Calculations on Sr2Bi2S5 (space group P-3m1) (carriers: electrons) with DFT-HSE06 yield a minimum eigenvalue of the electron effective mass tensor at the HSE06 level of 0.46 m₀, a HSE06 electron effective mass along the heaviest direction of 1.83 m₀, an electron density-of-states effective mass (HSE06) of 0.57 m₀, an assured DOS mass md* for electrons from HSE06 of 0.57 m₀, an electron Fermi-surface complexity factor calculated with the HSE06 hybrid functional of 0.9 and an assured HSE06 conduction-band complexity factor of 0.9.
With DFT-HSE06, we obtain for PtSi3P2 (space group P1) (carriers: electrons) a minimum eigenvalue of the electron effective mass tensor at the HSE06 level of 0.14 m₀, a HSE06 electron effective mass along the heaviest direction of 1.62 m₀, an assured DOS mass md* for electrons from HSE06 of 0.37 m₀, an electron Fermi-surface complexity factor calculated with the HSE06 hybrid functional of 1.7, an assured HSE06 conduction-band complexity factor of 1.7 and a HSE06 minimum direct CB1–CB2 splitting near the CBM of 0.72 eV.
With DFT-HSE06, we obtain for La4Bi2O9 (space group P1) (carriers: electrons) a minimum eigenvalue of the electron effective mass tensor at the HSE06 level of 1.19 m₀, a HSE06 electron effective mass along the heaviest direction of 2.82 m₀, an assured DOS mass md* for electrons from HSE06 of 1.49 m₀, an electron Fermi-surface complexity factor calculated with the HSE06 hybrid functional of 0.9, an assured HSE06 conduction-band complexity factor of 0.9 and a HSE06 minimum direct CB1–CB2 splitting near the CBM of 0.24 eV.
With DFT-HSE06, we obtain for Ag2ZnSiS4 (space group Pc) (carriers: electrons) a minimum eigenvalue of the electron effective mass tensor at the HSE06 level of 0.22 m₀, a HSE06 electron effective mass along the heaviest direction of 0.25 m₀, an assured DOS mass md* for electrons from HSE06 of 0.23 m₀, an electron Fermi-surface complexity factor calculated with the HSE06 hybrid functional of 1, an assured HSE06 conduction-band complexity factor of 1 and a HSE06 minimum direct CB1–CB2 splitting near the CBM of 1.1 eV.